DFT results

[r2SCAN+rVV10] ReNi2 in Cmcm: density of states within about 0.2 eV of the Fermi energy = 0.670 states/eV per atom
[mBEEF] TiNiAl2 in P4/mmm: density of states within about 0.2 eV of the Fermi energy = 0.562 states/eV per atom, ⟨vF⟩ = 4.213 10⁵ m/s
[PBEsol] Zr2VRh in P4/mmm, on the lattice of Ta2VRh: density of states within about 0.2 eV of the Fermi energy = 1.050 states/eV per atom, ⟨vF⟩ = 3.525 10⁵ m/s
[r2SCAN] Ti2NbZn in I4/mmm: density of states within about 0.2 eV of the Fermi energy = 0.999 states/eV per atom, ⟨vF⟩ = 2.846 10⁵ m/s, directionally averaged bare plasma frequency = 4.085 eV, basal-plane Drude plasma energy ħω_p = 4.044 eV, c-axis Drude plasma frequency = 4.166 eV, mean ρ0 × λ over crystal directions = 9.943 10⁻¹⁶ Ω m²
[r2SCAN+D3(BJ)-ATM] TiPd5Si4 in P4/mmm, on the lattice of TiRu5Si4: density of states within about 0.2 eV of the Fermi energy = 0.441 states/eV per atom, spin polarization ratio near the Fermi energy = 6.01 %, maximum site-projected spin moment = 0.726 Bohr magnetons
[optB88-vdW] VTaNbIr in F-43m, on the lattice of TiTaNbIr: density of states within about 0.2 eV of the Fermi energy = 0.630 states/eV per atom
[PBEsol] Sr2Bi3 in Immm: density of states within about 0.2 eV of the Fermi energy = 0.449 states/eV per atom, G_Hill = 18.44 GPa, E_VRH = 47.68 GPa, Poisson's ratio νH in the Hill approximation = 0.293, vL (polycrystal) = 2.851 km/s, speed of sound (shear waves, polycrystal) = 1.543 km/s
[HSE06] MnNi2Ga in P4/mmm, on the lattice of MnIr2Ga: density of states within about 0.2 eV of the Fermi energy = 0.125 states/eV per atom, spin polarization ratio near the Fermi energy = 73.07 %, maximum site-projected spin moment = 4.251 Bohr magnetons [experiment: unstrained MnNi2Ga (L2_1, Fm-3m): ordered moment 3.86 μB (for Mn)]
[r2SCAN+rVV10] L12 AuNi3: density of states within about 0.2 eV of the Fermi energy = 1.375 states/eV per atom, ⟨vF⟩ = 2.581 10⁵ m/s, spin polarization ratio near the Fermi energy = -78.86 %, maximum site-projected spin moment = 0.702 Bohr magnetons
[HSE06] rock-salt SnP in Fm-3m: density of states within about 0.2 eV of the Fermi energy = 0.287 states/eV per atom, ⟨vF⟩ = 15.35 10⁵ m/s
[BEEF-vdW] Ta2AgCu5 in P4/mmm: density of states within about 0.2 eV of the Fermi energy = 0.380 states/eV per atom
[MS1] Ni4Au in R-3m, at 6 GPa: density of states within about 0.2 eV of the Fermi energy = 1.067 states/eV per atom, spin polarization ratio near the Fermi energy = -72.06 %, maximum site-projected spin moment = 0.826 Bohr magnetons
[LDA] Al2InGa in P4/mmm (remark: doubtful): density of states within about 0.2 eV of the Fermi energy = 0.400 states/eV per atom, ⟨vF⟩ = 11.80 10⁵ m/s
[r2SCAN+SOC] Y2TeSe in R3m, +1.5% uniaxial strain along [11-20]: density of states within about 0.2 eV of the Fermi energy = 0.174 states/eV per atom
[HSE06] CaPtTe in I4_1md: density of states within about 0.2 eV of the Fermi energy = 0.210 states/eV per atom, second-order elastic constant C11 = 101.4 GPa, second-order elastic constant C12 = 43.20 GPa, second-order elastic constant C13 = 61.20 GPa, second-order elastic constant C33 = 150.1 GPa, second-order elastic constant C44 = -1.14 GPa
[HSE06] ScV3Ru4 in P4/mmm: density of states within about 0.2 eV of the Fermi energy = 0.699 states/eV per atom
[PBEsol] HfVCS in P-6m2: density of states within about 0.2 eV of the Fermi energy = 0.445 states/eV per atom, G_Hill = 133.3 GPa, E_VRH = 326.9 GPa, second-order elastic constant C11 = 352.1 GPa, second-order elastic constant C12 = 102.0 GPa, second-order elastic constant C13 = 130.2 GPa
[HSE12] TiPdSn in P6_3/mmc: density of states within about 0.2 eV of the Fermi energy = 0.525 states/eV per atom
[HSE03+SOC] TiTaNi2Al4 in Pmm2, -1% uniaxial strain along [001]: density of states within about 0.2 eV of the Fermi energy = 0.461 states/eV per atom, ΔE vs. the undeformed cell = 0.893 meV per atom, uniaxial stress σ (positive in tension) = -2.034 GPa
[TM] YTiSe in P4/nmm: density of states within about 0.2 eV of the Fermi energy = 0.622 states/eV per atom, spin polarization ratio near the Fermi energy = -60.32 %, maximum site-projected spin moment = 0.510 Bohr magnetons
[rev-vdW-DF2] TaNiIr2 in I-4m2: density of states within about 0.2 eV of the Fermi energy = 1.230 states/eV per atom, ⟨vF⟩ = 1.975 10⁵ m/s
[PBEsol] Ti3Pt in Pm-3n, -2% biaxial strain in the (111) plane: density of states within about 0.2 eV of the Fermi energy = 1.163 states/eV per atom, ΔE vs. the undeformed cell = 9.849 meV per atom, half-trace of the in-plane stress tensor (compression negative) = -5.459 GPa
[r2SCAN] ScW2Al4 in I4/mmm: density of states within about 0.2 eV of the Fermi energy = 0.444 states/eV per atom
[PBEsol] Mn2Co3Tl in Cmmm, on the lattice of Mn2Co3Al: density of states within about 0.2 eV of the Fermi energy = 0.567 states/eV per atom, spin polarization ratio near the Fermi energy = 66.66 %, maximum site-projected spin moment = 2.592 Bohr magnetons